{"compound": "gaseous RuO2H2⁺", "system": "doublet, rearranged, cation of: dihydridodioxoruthenium", "method": "ωB97X-D3(BJ)", "minimum Hirshfeld spin population on any H atom": 0.01, "highest Hirshfeld spin population among the hydrogen atoms": 0.02}
{"compound": "gaseous [(InH3)2]⁺", "system": "doublet, in loosely held pieces, cation of: indium trihydride dimer", "method": "ωB97X-D3(BJ)", "minimum Hirshfeld spin population on any H atom": 0.00, "highest Hirshfeld spin population among the hydrogen atoms": 0.20}